DFT results

the aqueous cleavage of the Ge-Ge bond of GeH(GeH3)F-GeH3 (a cluster model of germanium) by HF2⁻, 3 further explicit waters, etchant at 1 mol/L, associative path | PBE0-D3(BJ)/SMD//B3LYP-D4 (remark: this method missed its lab check; ωB97M-V's barriers for Ge and SiGe are far above those from measured etch rates) | Gibbs free energy barrier at 25 °C (largest rise from the reactants or any preceding minimum): 141.3 kJ mol⁻¹ | log₁₀(k_TST/s⁻¹) per bond (25 °C, [etchant] = 1 M): -12.0
β-gallium sesquioxide (space group #12), Ge–vacancy complex (GeGa–VGa), charge 0, spin 1, on the Ga site with 4 O at a mean 1.84 Å and the Ga site with 4 O at a mean 1.84 Å, about C2h symmetry, nucleus: O with 2 Ga at 1.98 Å, with the most spin, mean of 2 alike | DD-PBE0 on HSE06 geometries | isotropic ¹⁷O HFCC: -24.0 MHz | anisotropic part b of the ¹⁷O hyperfine interaction (A∥ = a_iso + 2b): -68.1 MHz | ¹⁷O quadrupole coupling constant: -14.8 MHz | N↑ − N↓ in the atom's Voronoi cell: 0.940 electrons
HfO2 (space group P21/c), baddeleyite structure, axes a < b < c, β = 100°, in uniaxial strain normal to (001), lateral lattice held | r2SCAN | Hf-O bond length (most elongated bond of this type) under a tensile strain of 7.5%: 2.533 Å | Hf-O bond length (most elongated bond of this type) under a tensile strain of 9%: 3.258 Å
Ga-O bond breaking by HF₂⁻(aq) in Ga₂O₃ modeled as a GaF₂(H₂O)-OGa(OH)₂(H₂O) cluster, pathway with the entering group first bound to the metal, at 1 M etchant with 3 more explicit waters | LC-ωPBE-D3(BJ)/SMD//B3LYP-D4 (remark: this method missed its lab check; the metal has fewer neighbors than in many solids, so may react far more easily than its film; the metal may hold too few waters; ωB97M-V's barriers on metals are below measured ones; forms with a further bridge, which can be much lower, were left out) | Gibbs free energy barrier at 25 °C (largest rise from the reactants or any preceding minimum): 28.0 kJ mol⁻¹ | log₁₀(k_TST/s⁻¹) per bond (25 °C, [etchant] = 1 M): 7.9
a-SiO₂ at a surface coverage of 4.1 OH/nm², reaction O-H* + WF6 → O-WF5* + HF (first ligand exchange), A_cell = 1.45 nm² | transition-state theory on RPBE//r2SCAN+rVV10 (remark: r2SCAN+rVV10 missed its lab check on barriers; one patch of a glass that a learned potential made; the products lie above the transition state) | log10 of the reaction rate per free site (s⁻¹) from the gas phase at 1 Torr and 100 °C: -11.7 | log10 of the reaction rate per free site (s⁻¹) from the gas phase at 1 Torr and 200 °C: -9.0 | log10 of the reaction rate per free site (s⁻¹) from the gas phase at 1 Torr and 300 °C: -7.2 | log10 of the reaction rate per free site (s⁻¹) from the gas phase at 1 Torr and 400 °C: -5.9
proton bonded to O at the 180° domain wall on (010) in polar orthorhombic (Pca2₁) ZrO₂, locally Pbca wall with tetragonal-mode reversal but no polar-layer shift, moving with O going through the metal plane, one q = +1 defect per 54 Å² of wall, located at (0.25, 0.75, 0.25) in the non-polar parent cell, 3-fold O site | LDA on r2SCAN+rVV10 geometries (remark: not checked against measurements; uncorrected for its images' field, which can attract the wall) | domain-wall step barrier through the defect, easier direction: 0.686 eV | migration barrier for the domain-wall step through the defect, harder direction: 0.724 eV | overall activation energy for the domain wall to cross the defect, easier direction: 0.755 eV | overall activation energy for the domain wall to cross the defect, harder direction: 0.770 eV
the gas-phase ion-pair formation e⁻ + La(SH) → La⁺ + SH⁻ + e⁻ | B2GP-PLYP-D3(BJ)//ωB97X-D3(BJ) (remark: not checked against measurements; an atom's spin-orbit lowering may be too small) | thermodynamic threshold energy at 0 K: 7.32 eV
F adatom on a freestanding InSe monolayer | r2SCAN+rVV10 with spin–orbit coupling (remark: the same atoms are lower as another defect; such values missed their lab check) | (1+/0) charge transition level above the VBM: 1.10 eV | (1+/0) charge transition level below the CBM: 0.95 eV | vacuum-aligned ε(+1/0): -5.14 eV | (0/1-) charge transition level above the VBM: 1.09 eV | (0/1-) charge transition level below the CBM: 0.96 eV | vacuum-aligned ε(0/-1): -5.15 eV
InGaZnO4 (space group P2/m), vacancy of In, Ga and Zn ordered in rows, charge -1, spin 1, on the In site with 6 O at a mean 2.19 Å, about C2h symmetry, nucleus: Zn with 5 O at 1.96 to 2.21 Å, 2.02 Å from the atom with the most spin, mean of 2 alike | r2SCAN on HSE06 geometries (remark: this charge is never the stable one) | ⁶⁷Zn quadrupolar coupling constant C_Q: -10.7 MHz | N↑ − N↓ in the atom's Voronoi cell: 0.023 electrons
gas-phase ion-pair formation e⁻ + Si(OMe)3 → Si(OMe)2⁺ + OCH3⁻ + e⁻ | B2GP-PLYP-D3(BJ)//ωB97X-D3(BJ) (remark: not checked against measurements) | thermodynamic threshold energy at 0 K: 9.77 eV
otherwise hydrogen-terminated Si(001) 2x1 surface, reaction SiH2CH3* + H* → SiH2* + CH4(g) (elimination from an adsorbed fragment; the group's CH3 leaves with the other site's H) at neighbouring atoms of two dimers in one row (Si-SiH2CH3 and Si-H), in-plane supercell area 2.36 nm² | RPBE//r2SCAN+rVV10 (remark: not checked against measurements; the path's product lies well above the lowest) | E_b,rev referenced to the adsorbed products: 0.69 eV
In_4 on single-layer WSe₂, lowest-energy isomer identified, without surface reaction | rev-vdW-DF2 (remark: the same calculation in r2SCAN+rVV10 missed its lab check) | average adatom–adatom binding energy per atom of the cluster, isolated-adatom reference (positive = attractive): 0.68 eV | adatom detachment energy (one atom, final state an isolated adatom): 1.40 eV | per-atom atomization energy of the supported cluster, to free atoms and the bare surface: 1.62 eV | E_frag (2 + 2 atoms, fragments adsorbed): 1.74 eV
gas-phase dissociative electron attachment e⁻ + AlMe2(StBu) → AlMe2⁻ + StBu | PBE0-D3(BJ)//ωB97X-D3(BJ) (remark: not checked against measurements) | thermodynamic threshold energy at 0 K: 3.08 eV
initially bare Al(110), after adsorbing 17.8 S per nm², 0.90 nm² cell | r2SCAN+rVV10 (remark: a rebuilt layer, which a real surface needn't reach) | no. of broken back bonds (whole cell): 54
low-k organosilicate glass (SiCOH) with a 2:3 CH3:Si ratio (Si₂₇C₁₈O₄₅H₅₄ supercell), one CO2 molecule, at the bottleneck of one simulation cell, centered 2.02 Å from the nearest atom of the unperturbed glass, shortest guest–host contact O···H 2.14 Å | r2SCAN+rVV10 (remark: the glass is a bond-switching model) | hop distance over the barrier: 2.9 Å | maximum displacement of any glass atom between the initial and final states of the hop: 1.0 Å | migration energy E_m for that individual jump from its shallower side, computed with coarser settings: 0.09 eV | energy barrier for that single jump from its lower-energy side at coarser settings: 0.47 eV
the reaction Si2H6* + Cl* → SiH3SiH2* + HCl* on W(110) | rev-vdW-DF2 (remark: not checked against measurements; an adsorbate has partly split) | surface reaction energy ΔE, each adsorbate in its own cell: 2.08 eV
isolated neutral Cl–Se diatomic system, most stable electronic state found | scalar-relativistic r2SCAN | E(next) − E(lowest) for the electron configurations found at R = 0.2 Å: 0.11 eV | E(next) − E(lowest) for the electron configurations found at R = 0.3 Å: 0.21 eV | E(next) − E(lowest) for the electron configurations found at R = 0.35 Å: 0.13 eV | E(next) − E(lowest) for the electron configurations found at R = 0.45 Å: 0.45 eV | E(next) − E(lowest) for the electron configurations found at R = 0.5 Å: 0.86 eV | E(next) − E(lowest) for the electron configurations found at R = 0.6 Å: 0.78 eV
hydroxylated α-Al₂O₃(0001) with 15.3 bridging OH/nm², reaction O-H* + Ir(acac)3 → O-Ir(acac)2* + Hacac (first ligand exchange), in-plane supercell area 1.37 nm² | rev-vdW-DF2//r2SCAN+rVV10 (remark: not checked against measurements; a structure isn't fully relaxed) | adsorption energy before reaction, E(adsorbed) − E(separated): -0.75 eV | reaction energy ΔE, separated reactants → separated products: 1.86 eV | reaction energy from separated reactants to separated products, best site found: 0.96 eV | reaction energy to the adsorbed product state, referenced to the separated reactants, before desorption: 0.48 eV
gallium monoarsenide, B–vacancy complex (BGa–VAs), global-minimum configuration found for each charge state | HSE06 | algebraically smallest eigenvalue of P_ij, the elastic dipole tensor, in the +3 charge state with E_F at the valence-band edge (positive if the crystal expands): 1.4 eV | middle eigenvalue of the elastic dipole tensor, charge state +3, E_F at the valence band maximum (positive for lattice expansion): 1.4 eV | maximum eigenvalue of the elastic dipole tensor P_ij for q = +3 and E_F = E_VBM (positive = expansive): 8.3 eV
O-covered Cu(110) at a coverage of 16.7 O atoms/nm², starting from the clean surface, reaction O(g) → O(surface), 0.72 nm² slab cell | rev-vdW-DF2//r2SCAN+rVV10 (remark: r2SCAN+rVV10 missed its lab check; a rebuilt layer, which a real surface needn't reach; r2SCAN+rVV10's magnetism here may be an artefact) | average reaction energy from zero to this coverage: -4.57 eV
N_i in a supercell of m-HfO₂(010) between Pt(111) electrode slabs, distance to the outermost electrode plane 1.2 Å, interface 1, sheet density 9.4×10¹³ cm⁻² | PBEsol (remark: one site in one model; not checked against measurements) | defect formation energy, E_F set by the metal electrode, μ from the total energy of the N₂ molecule: 0.04 eV
gaseous C2F⁺, cation of: fluoroethynyl radical | ωB97M-V//ωB97X-D3(BJ) | ground-state spin multiplicity (2S + 1): 3
gas-phase reaction SiH3N(C(CH3)(NCH3))(CH3) → SiH3NC(CH3)(NCH3) + CH3 | r2SCAN-D4//PBE0-D3(BJ) (remark: not checked against measurements; a species has a lower, rearranged form) | 298 K enthalpy of reaction: 307.8 kJ mol⁻¹
amorphous InGaZnO_x (In/Ga/Zn molar ratio 5/1/6), In atom (bonded to 5 O; 2.79 Å from the defect) at an O vacancy holding two H (charge +2; as one H on metal and a hydroxyl; the missing O was bonded to 1 In, 1 Ga and 1 Zn; nearest metals Zn at 1.7 Å, Ga at 2.0 Å, In at 2.8 Å, Zn at 3.3 Å and Zn at 3.3 Å) | LAK on r2SCAN geometries (remark: such values missed their lab check, which had only other elements; a learned potential made the glass) | ¹¹⁵In nuclear quadrupole coupling constant (C_Q): 237 MHz